- C54 TiSi$_{2}$ with Si substituted on Ti sites at the (113) twin boundary, one antisite atom per 0.72 nm², with a the shortest axis and c the longest: r2SCAN (remark: not checked against measurements; the antisite atom relaxes over 1 Å off that site) ΔE$_{seg}$ for the lowest-energy segregation site, bulk TiSi$_{2}$ substitutional reference (negative = attractive) -2.35 eV